zinc-doped P6₃mc GaN with 1.39% substitution on the gallium sublattice (6.1×10²⁰ dopant atoms/cm³), periodic array of neutral dopants, at the undoped r2SCAN lattice, no spin-orbit coupling / LAK on r2SCAN geometries (remark: not checked against measurements) / hole Fermi energy (E_v − E_F) with the acceptors replaced by host atoms and their holes compensated by jellium 0.103 eV
amorphous InGaZnO4 of low density (4.75 g/cm³), In atom (with a share of the trapped electrons; neighbours O at 2.21, 2.31 and 2.37 Å; nearest metal In at 3.52 Å; 2.91 Å from the defect) at interstitial H (charge -1; as a hydroxyl; nearest metals Ga at 2.4 Å, Zn at 2.7 Å, In at 2.7 Å, In at 2.9 Å and Ga at 2.9 Å) / LAK ΔSCF on r2SCAN geometries (remark: not checked against measurements; a learned potential made the glass; it may ionize in a larger cell; metals trap two of the electrons, and in HSE06 such forms are almost never as stable as charge +1; without the cell's charged background, about 0.2 eV higher per unit of positive charge) / indium 3d core-level binding energy minus its mean value in the film without defects -1.05 eV
indium- and phosphorus-doped TiO2 anatase (1 In and 1 P in place of titanium in 8 formula units), lowest arrangement found, stress-free, space group Cm / LDA (remark: not checked against measurements) / computed E_gap 2.48 eV
bcc Mo(111) roughened by a half-monolayer strip of its own atoms between two straight steps, steps about 11.6 Å apart, 103 Å² surface cell / LAK + Boltzmann transport (remark: the same calculation in r2SCAN missed its lab check) / complement of the specularity parameter, 1 - p (0 for specular scattering) 0.829 / current-direction-averaged slope of film resistivity versus inverse thickness per surface, thick-film limit 9.85 μΩ cm nm / single-surface contribution to Δρ·d in a thick film with [10-1] current parallel to the steps 9.98 μΩ cm nm / thick-film resistivity increase times thickness per surface for current along [1-21], perpendicular to the steps 9.72 μΩ cm nm
solid Mo(C8H10)(CO)3 (C8H10 has SMILES Cc1cccc(C)c1), molecular crystal, space group P21/m, 2 formula units per primitive cell, hypothetical packing copied from the Cr analogue / rev-vdW-DF2 / d_avg(Mo–C) 2.248 Å / closest approach of oxygen and hydrogen atoms in different molecules 2.34 Å / closest approach of carbon and hydrogen atoms in different molecules 2.62 Å / closest approach of oxygen and carbon atoms in different molecules 3.14 Å / closest approach of molybdenum and carbon atoms in different molecules 4.19 Å
wz-ZnO:Li,Ga with 8.33% Li and 8.33% Ga as percentages of all cation sites, stress-free, one quasi-random Zn40Li4Ga4O48 cell, uniform polarization reversal through the layered hexagonal structure / r2SCAN (remark: the same calculation in r2SCAN+rVV10 missed its lab check; real films switch at far lower fields) / E_c,int from the path's maximum slope, forward direction 15.4 MV/cm / E_c,int from the path's maximum slope, backward direction 14.3 MV/cm
aqueous oxidation of the Si-Si bond of Si(SiH3)(CH3)(OH)-SiH3 (a cluster model of silicon with carbon) by H2O2, 3 further explicit waters, etchant at 1 mol/L, multistep oxidation / ωB97M-V/SMD//B3LYP-D4 (remark: this method missed its lab check) / electronic complexation energy (reactant complex minus separated reactants) -31.2 kJ/mol / ΔE_el(separated reactants → TS1, Si–O formation + 2 H transfers) 46.7 kJ/mol / electronic energy of the intermediate adduct with respect to the isolated reactants 39.7 kJ/mol / electronic energy of the second transition state relative to the separated reactants (Si-O forms, Si-Si breaks, O-O breaks and 2 H transfers) 59.1 kJ/mol / electronic energy of the exit-channel complex relative to the separated-reactant asymptote -578.1 kJ/mol
gas-phase dissociation GaCl3(PMe3) → GaCl2(PMe3) + Cl / r2SCAN-D4//ωB97X-D3(BJ) (remark: not checked against measurements) / D_0 4.42 eV
Ge-doped monoclinic Hf0.5Zr0.5O2 (P21/c) with 6.25% of cation sites substituted, clamped to the polar phase's (001) plane at -3% biaxial strain, in its own lowest orientation, one quasi-random Hf15Zr15Ge2O64 cell / HSE06 on r2SCAN+rVV10 geometries (remark: not checked against measurements) / computed E_gap (counting any defect levels) 5.16 eV
ZB indium(III) phosphide, Rh atom occupying an In lattice site (RhIn) / G₀W₀@r2SCAN + r2SCAN+rVV10 relaxation energies (remark: less sure for a partly filled d or f shell; not converged with the cell's size; not checked against measurements) / donor level (+1/0) above E_v 0.77 eV / acceptor level (0/-1) above E_v 0.99 eV [measured: InP (F-43m): defect level above the valence band = 0.73 eV (for Rh, single acceptor, substitutional on cation site, hole trap, approximate, deep level transient spectroscopy)]
reaction Ta(N(CH3)2)2(NH)* → Ta(N(CH3)2)2N* + H* on N-terminated ε-TaN(10-11) / r2SCAN+rVV10//rev-vdW-DF2 (remark: the same calculation in rev-vdW-DF2 missed its lab check) / activation barrier relative to the adsorbed reactant 0.94 eV
bixbyite indium(III) oxide (space group Ia-3), oxygen–indium divacancy (VO–VIn), charge -1, on the In site with 6 O at 2.13 to 2.23 Å, atom: O with 3 In at 2.05 to 2.10 Å, 2.5 Å from the defect / PBEsol ΔSCF on r2SCAN geometries (remark: such values missed their lab check) / O 1s core-electron binding energy shift (ΔCEBE) relative to the pristine lattice -1.18 eV
amorphous 5:1:6 indium-gallium-zinc oxide, In atom (with a share of the trapped electrons; neighbours O at 2.10, 2.21, 2.26 and 2.60 Å; nearest metal In at 2.86 Å; 4.55 Å from the defect) at interstitial H (charge -1; as a hydroxyl; nearest metals Zn at 2.4 Å, Zn at 2.5 Å, In at 2.6 Å, In at 2.6 Å and In at 3.1 Å) / LAK ΔSCF on r2SCAN geometries (remark: not checked against measurements; a learned potential made the glass; it may ionize in a larger cell; metals trap two of the electrons, and in HSE06 such forms are almost never as stable as charge +1; includes a lasting rearrangement of the glass; without the cell's charged background, about 0.2 eV higher per unit of positive charge) / indium 3d core-level binding energy minus its mean value in the film without defects -0.19 eV
product complex of the gas-phase ligand exchange Cu(iPr-amd) + Al(CH3)2Cl → CuCl + Al(iPr-amd)(CH3)2, singlet; iPr-amd: N,N'-diisopropylacetamidinate / PW6B95-D3(BJ)//ωB97X-D3(BJ) (remark: not checked against measurements) / enthalpy minus the summed enthalpies of the isolated reactants, all at 298 K -258.4 kJ/mol
product complex of the gas-phase ligand exchange Ti(CH3)2Cp2 + AlH3 → TiH(CH3)Cp2 + AlH2(CH3), singlet / PW6B95-D3(BJ)//ωB97X-D3(BJ) (remark: not checked against measurements) / enthalpy minus the summed enthalpies of the isolated reactants, all at 298 K -125.8 kJ/mol
reaction RhCl(CO)2(g) → Rh(CO)2(g) + Cl(g) / B2GP-PLYP-D3(BJ)//ωB97X-D3(BJ) (remark: not checked against measurements) / D_0 3.64 eV
Si(100)-2×1:H, with a single H on every dimer atom, reaction Si-H* + HfCl4 → Si-Cl* + HfHCl3, 1.18 nm² cell / HSE06-D3(BJ)//r2SCAN+rVV10 (remark: not checked against measurements) / reaction energy to the adsorbed products, relative to the separated reactants 0.22 eV / overall reaction energy, separated reactants to separated products 1.09 eV / by-product desorption energy 0.87 eV
H-decorated Σ9 (221)[1-10] symmetric tilt grain boundary in fcc Cu, 1.3 solute atoms per nm² / r2SCAN (remark: this method missed its lab check) / energy change on moving the solute from its most stable bulk Cu site to the most stable segregation site (negative if bound) -0.20 eV
SiHI3* → SiI3* + H* on the Si-terminated tetragonal MoSi2(112) surface / RPBE//rev-vdW-DF2 (remark: further bonds break past the saddle) / saddle-point energy with respect to the gaseous reactant 0.55 eV
isolated neutral Kr–I atom pair, lowest electronic state found, classical scattering by the repulsive part of the potential, by centre-of-mass energy / scalar-relativistic Hartree-Fock (remark: not checked against measurements) / momentum-transfer cross section at 100 eV 5.76 Å² / momentum-transfer cross section at 300 eV 3.46 Å² / momentum-transfer cross section at 1000 eV 1.86 Å² / momentum-transfer cross section at 3000 eV 0.967 Å²
Ru(CH3C(O)CHC(CH2)O)(acac)* → Ru(acac)* + CH3C(O)CHC(CH2)O* on the Ru(10-15) surface, acac: acetylacetonate / RPBE//rev-vdW-DF2 (remark: this method puts whole depositions too far uphill) / ΔE_r (each adsorbed species calculated separately) 0.00 eV
gallium zinc oxide (amorphous, 1 Ga per 1 Zn), O atom (bonded to 2 Ga and 1 Zn; 2.89 Å from the defect) at an O vacancy holding two H (charge 0; as two H on metals; the missing O was bonded to 2 Ga and 2 Zn; nearest metals Ga at 1.9 Å, Zn at 2.3 Å, Zn at 2.7 Å, Zn at 3.0 Å and Ga at 3.0 Å) / r2SCAN (remark: such values missed their lab check; a learned potential made the glass) / ¹⁷O quadrupole coupling C_Q (eQV_zz/h) 5.16 MHz / electric-field-gradient (EFG) asymmetry η 0.73
SiO2(101) (α-cristobalite) with 4.9 F nm⁻², ligand transfer F* + AlCl(CH3)2 → CH3* + AlFCl(CH3), which hands CH3 to a top Si atom (originally bonded to 3 O and 1 F), 1.63 nm² cell / transition-state theory on r2SCAN+rVV10 (remark: this method missed its lab check on barriers; a higher saddle may lie on the way) / log10 of the pseudo-first-order rate constant in s⁻¹ per free site, from the gas at 1 Torr and 150 °C -4.7 / log10 of the pseudo-first-order rate constant in s⁻¹ per free site, from the gas at 1 Torr and 250 °C -3.9 / log10 of the pseudo-first-order rate constant in s⁻¹ per free site, from the gas at 1 Torr and 350 °C -3.4 / lg(k/s⁻¹) at 150 °C, reactant already adsorbed 1.2 / lg(k/s⁻¹) at 250 °C, reactant already adsorbed 3.2 / lg(k/s⁻¹) at 350 °C, reactant already adsorbed 4.5
EtCOOH adsorbed on bare RuO2(110), coverage 0.85 per nm², intact / r2SCAN+rVV10 (remark: the slab's magnetism is unchecked; the slab's magnetism is probably much exaggerated; at best metastable, as a reacted form is lower in r2SCAN+rVV10) / d_min(O_ads-Ru_surf) 2.07 Å / shortest H···O hydrogen-bond distance in O-H···O, adsorbate as donor 1.39 Å / largest O-H bond length change upon adsorption 0.096 Å / largest C-O bond length change upon adsorption -0.071 Å
gaseous SbClBr, name: bromochloroantimony / B2GP-PLYP-D3(BJ)//ωB97X-D3(BJ) (remark: not checked against measurements) / IE_v 8.20 eV / adiabatic ionization potential 8.16 eV / E(neutral) − E(anion) with both at the neutral equilibrium geometry 1.64 eV
Co(CH2CHCH2)(CO)3 adsorbed on the Si-terminated CoSi2(111) surface / optB88-vdW//rev-vdW-DF2 (remark: the same calculation in rev-vdW-DF2 missed its lab check on binding energies; an adsorbed state has a lower form, perhaps behind a barrier) / G_ads (harmonic), 10 Pa, 200 °C 0.63 eV / G_ads (harmonic), 10 Pa, 300 °C 0.90 eV / G_ads (harmonic), 10 Pa, 400 °C 1.16 eV
amorphous HfO2 with 6.7 OH/nm², trichloro(cyclopentadienyl)hafnium adsorbed on a full inhibitor layer of bis(dimethylamino)dimethylsilane (bound by SiMe2(NMe2)2 + H* → SiC4H12N* + C2H7N; 1.7 per nm²), less one molecule per cell,, 1.19 nm² cell / HSE06-D3(BJ)//r2SCAN+rVV10 (remark: not checked against measurements; includes a rearrangement of the surface; one patch of a glass that a learned potential made) / molecular adsorption energy (negative if bound) -1.63 eV
the reaction Ru(Me-amd)2(CO)* → Ru(Me-amd)(CO)* + Me-amd* on Ru/Si-terminated CsCl-type RuSi(110), Me-amd: N,N'-dimethylacetamidinate / harmonic transition-state theory on optB88-vdW//rev-vdW-DF2 (remark: the same calculation in rev-vdW-DF2 missed its lab check on barriers) / log10(k_1/s⁻¹), forward step, T = 200 °C 7.3 / log10(k_1/s⁻¹), forward step, T = 300 °C 8.3 / log10(k_1/s⁻¹), forward step, T = 400 °C 9.0 / log10(k_rev/s⁻¹) at 300 °C, per site at unit coverages 4.9
NH2/OH/NH-terminated amorphous Si2N2O (1.7, 3.4 and 3.4 groups/nm², respectively), methylsilane adsorbed, 1.18 nm² cell / transition-state theory on optB88-vdW//r2SCAN+rVV10 (remark: not checked against measurements; one patch of a glass that a learned potential made; the slab has a lower form) / Arrhenius desorption activation energy of the intact molecule at 250 °C 0.37 eV / log10(k_des/s⁻¹) for molecular desorption at 150 °C 10.6 / log10(k_des/s⁻¹) for molecular desorption at 250 °C 11.5 / log10(k_des/s⁻¹) for molecular desorption at 350 °C 12.1 / log10(k_des/s⁻¹) for molecular desorption at 450 °C 12.4
amorphous 2:1:3 indium-gallium-zinc oxide, In atom (bonded to 5 O at 2.03 to 2.36 Å), defect-free, quenched sample 2 / r2SCAN (remark: such values missed their lab check, which had only other elements; a learned potential made the glass) / C_Q(¹¹⁵In) -202 MHz / electric-field-gradient (EFG) asymmetry η 0.69
CH2F2 adsorbed on hydroxylated α-Al2O3(0001), with 15.3 bridging OH per nm², coverage 0.73 per nm², intact / rev-vdW-DF2//r2SCAN+rVV10 (remark: not checked against measurements) / adsorption energy (negative if bound) -0.31 eV
Pt_Mo defect in a free-standing 2H-MoTe2 monolayer / HSE06 (remark: such values missed their lab check) / acceptor level (0/-1) above E_v 1.08 eV / acceptor level (0/-1) below E_c 0.49 eV / defect level ε(0/-1) with respect to the vacuum level -4.13 eV